DFT results

Sc-doped m-Hf0.75Zr0.25O2 (P21/c), 6.25 cat% Sc, with 1.56% compensating O vacancies, stress-free, one quasi-random Hf23Zr7Sc2O63 cell / HSE06 on r2SCAN+rVV10 geometries (remark: not checked against measurements) / highest filled level relative to the polar Pca21 phase's (aligned at the anions): 0.02 eV / lowest empty level relative to the polar Pca21 phase's (aligned at the anions): 0.07 eV
P21/c-phase Hf0.5Zr0.5O2 with 6.25% of the cation sites taken by Al and 3.12% of the anion sites taken by Cl, stress-free, one quasi-random Hf15Zr15Al2O62Cl2 cell / HSE06 on r2SCAN+rVV10 geometries (remark: not checked against measurements) / highest filled level relative to the polar Pca21 phase's (aligned at the anions): -0.02 eV / lowest empty level relative to the polar Pca21 phase's (aligned at the anions): -0.18 eV